cubic BN, carbon at the boron position neighboring oxygen at the nitrogen position, +1 charge state, S = 1/2, near-C3v symmetry by PBEsol on HSE06 geometries → summed spin population Σρ(B) 0.17 electrons, summed spin population Σρ(C) 0.61 electrons, summed spin population Σρ(N) 0.12 electrons, summed spin population Σρ(O) 0.09 electrons
gas-phase ligand-exchange reaction AlH(CH$_{3}$)$_{2}$ + BBr$_{3}$ → AlH(CH$_{3}$)Br + BBr$_{2}$CH$_{3}$ by CCSD(T)//ωB97X-D3(BJ) (remark: not checked against measurements) → enthalpy of reaction at 298 K -118.8 kJ mol⁻¹
hydrogen interstitial (H_i) in amorphous In-Zn oxide with In:Zn = 1:2, N = 156 atoms, sample 6 by r²SCAN + transition-state theory (remark: a learned potential made the glass; the activation energy is too high, to judge by measurements) → log D (base 10, D in cm²/s) for the +1 charge state at 100 °C -15.6, log D (base 10, D in cm²/s) for the +1 charge state at 200 °C -12.5, log D (base 10, D in cm²/s) for the +1 charge state at 300 °C -10.4, log D (base 10, D in cm²/s) for the +1 charge state at 400 °C -8.9
amorphous Ga-Zn mixed oxide with a molar Ga-to-Zn ratio of 5:1, O vacancy holding one H (charge 0; as H on metal; the missing O was bonded to 2 Ga and 1 Zn; nearest metals Ga at 1.8 Å, Zn at 2.0 Å, Ga at 2.2 Å, Ga at 2.6 Å and Ga at 2.8 Å) by HSE06 (remark: not checked against measurements; a learned potential made the glass; it may ionize in a larger cell) → E(q) − [E(q+1) + E(q−1)]/2 (positive means charge state q is never stable) 0.82 eV
silicon dangling bond back-bonded to three oxygen atoms near the interface of SiO$_{2}$ with Si(110), 4.3 Å into the amorphous SiO2 from interface 2, total charge 0, reaction: Si• + HF → Si-F + H by HISS (remark: one path at one site in one model; may include a change elsewhere in the stack; not checked against measurements) → E(separated products) − E(separated reactants) -1.12 eV
tetragonal ZrSiO$_{4}$ (space group I4$_{1}$/amd, tetragonal), zinc at the silicon position, dopant-favourable growth limit, (Δμ_Zn, Δμ_Si) = (-2.18, -7.11) eV with respect to the elements by r²SCAN with HSE06 band edges (remark: not checked against measurements) → E$_{form}$ at the VBM (q = -2) 7.87 eV, midgap formation energy 1.42 eV
monoclinic ZrO$_{2}$ (space group P2$_{1}$/c, monoclinic), lead at the zirconium position, charge -1, spin 1/2, about C1 symmetry, nucleus: O with 2 Zr at 2.03 to 2.06 Å and 1 Pb at 2.30 Å, 2.3 Å from the atom with the most spin by HSE06 (remark: this charge is never the stable one) → ¹⁷O A-tensor eigenvalue of smallest magnitude -11.6 MHz, principal component of A(¹⁷O) with the second-largest magnitude -11.8 MHz, ¹⁷O principal hyperfine coupling constant (largest in magnitude) -41.4 MHz, A$_{iso}$^core(¹⁷O) 8.07 MHz
non-crystalline SiO$_{2}$ with 4.1 surface OH per nm², reaction O-H* + O-SnBr3* → (O)2SnBr2* + HBr (later ligand exchange; following O-H* + SnBr4 → O-SnBr3* + HBr; the grafted Sn is bonded to one O of the surface), lateral cell area of 1.45 nm² by transition-state theory on ωB97M-V//r²SCAN+rVV10 (remark: r2SCAN+rVV10 missed its lab check on barriers; one patch of a glass that a learned potential made) → base-10 logarithm of the barrier-crossing rate constant in s⁻¹ at 100 °C -4.1, base-10 logarithm of the barrier-crossing rate constant in s⁻¹ at 200 °C -0.7, base-10 logarithm of the barrier-crossing rate constant in s⁻¹ at 300 °C 1.6, base-10 logarithm of the barrier-crossing rate constant in s⁻¹ at 400 °C 3.2
(001) CuCl$_{2}$ surface, reaction Cu* + 2 Cl* + 2 CH3SH(g) → Cu vacancy + Cu(SCH3)2(g) + 2 HCl(g) at a top Cu atom (originally bonded to 4 Cl), A = 1.67 nm² per surface cell by r²SCAN+rVV10 (remark: this method missed its lab check on which materials etch; a lower magnetic state may exist) → total reaction energy per atom removed 3.58 eV
amorphous form of Ga$_{2}$O$_{3}$, O atom (bonded to 3 Ga; 2.39 Å from the defect) at an O vacancy (charge 0; the missing O was bonded to 4 Ga; nearest metals Ga at 1.2 Å, Ga at 1.7 Å, Ga at 2.2 Å, Ga at 2.5 Å and Ga at 3.5 Å) by LAK on r²SCAN geometries (remark: such values missed their lab check; a learned potential made the glass) → C_Q(¹⁷O) 3.79 MHz
rutile SnO$_{2}$, scandium at the tin position, minimum-energy configuration at every charge state by DD-r²SCAN (remark: the supercell may bias an open shell's anisotropy; not checked against measurements) → ∂E^f/∂ε$_{biax}$, (001) plane, tensile ε > 0, q = +1, E$_{F}$ = VBM -77 meV/%, strain coefficient of the formation energy for uniaxial stress along [100], tension positive, charge state q = +1, E$_{F}$ = VBM -15 meV/%
2H-AlN, germanium at the aluminum position neighboring silicon at the aluminum position, charge -1, spin 1/2, about Cs symmetry, nucleus: N with 3 Al at 1.83 to 1.87 Å and 1 Ge at 2.03 Å, 2.03 Å from the atom with the most spin, mean of 2 alike by HSE06 (remark: this charge is never the stable one) → ¹⁴N isotropic hyperfine coupling constant 5.63 MHz, dipolar hyperfine coupling T of ¹⁴N (A∥ = A$_{iso}$ + 2T) 2.07 MHz, quadrupolar coupling constant C$_{Q}$ for nitrogen-14 0.96 MHz, EFG asymmetry parameter η 0.23, spin density integrated over the atom's Voronoi cell 0.043 electrons, N$_{s}$↑ − N$_{s}$↓ in the atom's PAW sphere 0.002 electrons
tetragonal Al$_{2}$SbAs (space group P-4m2, tetragonal), titanium interstitial, alloy with ordered site occupancies by DD-RSH-CAM (remark: a lower state may be missing; spin-orbit coupling matters here, and is left out; less sure for a partly filled d or f shell; this method missed its lab check) → E(+/2+) - E$_{VBM}$ 0.69 eV, E$_{CBM}$ - E(+/2+) 0.73 eV
trigonal Nb$_{2}$N (space group P-31m, trigonal), tantalum interstitial migration by RPBE on r²SCAN geometries (remark: not checked against measurements; a lower, disordered structure isn't counted; a lower path may be missing) → E$_{m}$ in the (001) plane 0.69 eV, dissolution energy of Ta at the rate-limiting saddle point (reference: bulk tantalum) 8.35 eV, migration barrier for purely interstitial diffusion, without occupying a host lattice site 0.34 eV
Te-doped InAlP$_{2}$ (P4̅m2), 6.25% Te_P, 1.4×10²¹ cm⁻³, ordered alloy, neutral dopants in a periodic supercell, undoped r2SCAN lattice parameters, without SOC by r²SCAN (remark: not checked against measurements; the sampled k-points may miss some valleys) → Fermi level position with respect to the conduction band edge (E$_{F}$ − E$_{c}$) 0.382 eV
the product complex of the gas-phase protolysis Rh(EtCp)(chd) + N2H4 → Rh(NH2NH)(chd) + EtCpH, singlet; EtCpH: 1-ethylcyclopentadiene, chd: 1,3-cyclohexadiene by ωB97M-V//ωB97X-D3(BJ) (remark: not checked against measurements) → ΔH_298 with respect to the isolated reactants 111.4 kJ mol⁻¹
beta-Si$_{3}$N$_{4}$ (10-10) (clean surface), O atom (in C5H7O2; bonded to C, and to Si of the surface; one of 2 alike) of reacted acetylacetone (enol) (split into C5H7O2 (on Si) and H (on N)), coverage = 0.76/nm2 by PBEsol ΔSCF on r²SCAN+rVV10 geometries (remark: not checked against measurements; other products may be lower; less sure, as electrons probably drifted into a level that the hole pulls down) → O 1s XPS chemical shift from O bound to C in gas-phase acetylacetone (Hacac) 1.60 eV
bare Cu(111), I atom (bonded to C, and to 3 Cu of the surface) of intact adsorbed CF3I, coverage 1.14 per nm² by RPBE ΔSCF on r²SCAN+rVV10 geometries (remark: not checked against measurements) → I 3d5/2 BE shift (after adding the work function of the surface without adsorbates, reference: I attached to C in CF$_{3}$I vapor) -2.73 eV
a-In–Ga–Zn–O with cation ratio In:Ga:Zn = 1:3:6, Ga atom (bonded to 4 O; 3.58 Å from the defect) at an O vacancy holding one H (charge +1; as H on metal; the missing O was bonded to 1 Ga and 3 Zn; nearest metals Ga at 1.7 Å, Zn at 2.0 Å, Zn at 2.1 Å, Zn at 2.6 Å and Zn at 3.4 Å) by r²SCAN (remark: such values missed their lab check; a learned potential made the glass; the sign means little, as η is near 1) → ⁷¹Ga QCC (C_Q) 19.5 MHz, EFG asymmetry parameter η 0.98
ScF$_{3}$(100) (5-fold-coordinated site), reaction Sc* + 3 F* + 3 Hdmae(g) → Sc vacancy + Sc(dmae)3(g) + 3 HF(g) (dmae = 2-dimethylaminoethoxide) at a top Sc atom (originally bonded to 5 F), A = 1.62 nm² per surface cell by ωB97M-V//r²SCAN+rVV10 (remark: r2SCAN+rVV10 missed its lab check on which materials etch; includes a rearrangement of the surface; the vacancy's form may be peculiar to r2SCAN+rVV10) → total reaction energy per atom removed 5.27 eV
ZrF$_{4}$ in amorphous form, reaction Zr(OCH3)2* + F* + Si(CH3)3(OCH3)(g) → Zr(OCH3)3* + SiF(CH3)3(g) at a top Zr atom (originally bonded to 6 F), A = 1.39 nm² per surface cell by ωB97M-V//r²SCAN+rVV10 (remark: not checked against measurements; a state may be metastable; one site of one small amorphous model) → reaction energy for uptake of the ligand -0.22 eV
V_O near the amorphous-Al$_{2}$O$_{3}$/ZnO(11-20) interface, depth in ZnO = 0.5 Å, relative to interface 1 by HISS (remark: one site in one model; the same calculation in HSE06 missed its lab check) → E(+2/0) − E$_{V}$, with E$_{V}$ of ZnO 2.74 eV
InP (space group F-43m, cubic), ordered alloy with Te substituting for 1 of 8 P atoms, neutral In$_{8}$P$_{7}$Te supercell, space group F-43m, uniaxial tension along [111], all other stress components relaxed by PBEsol → tensile Cauchy stress σ at a strain of 1% 0.57 GPa, tensile Cauchy stress σ at a strain of 2.5% 1.60 GPa, tensile Cauchy stress σ at a strain of 5% 3.42 GPa, tensile Cauchy stress σ at a strain of 7.5% 5.29 GPa, tensile Cauchy stress σ at a strain of 10% 7.01 GPa, tensile Cauchy stress σ at a strain of 12.5% 8.46 GPa
OH-terminated 4H-SiC(0001), one OH per outermost Si atom, ordered monolayer of the aminosilane C6H17NSi (O-H* + R-SiMe2(NMe2) → O-SiMe2R* + HNMe2, R = ethyl), surface density 2.04 molecules per nm², 1 in each cell by rev-vdW-DF2 (remark: this kind of calculation missed its lab check; on the hexagonally stacked one of this polytype's two terraces; such changes were mostly too negative; the uncoated slab has two close forms, which differ in work function) → work function change upon coating (vacuum level shift, no band bending) 0.03 eV